Simulation summary

formula, space group, case, method, remark, r2SCAN+U direction-averaged lattice thermal conductivity κ_L at room temperature [W/mK], "lowest directional κ_L at room temperature (r2SCAN+U, phonon BTE) [W/mK]", "κ_L,max/κ_L,min at room temperature from the r²SCAN+U phonon BTE"
ScVO3, Ibca, temperature: 300, Boltzmann equation in r2SCAN+U, without scattering by spins, 16.2, 15.03, 1.11